[r²SCAN] alpha-Li3Sb: electron effective mass in the ab plane = 0.34 m_e, electron effective mass along c = 0.24 m_e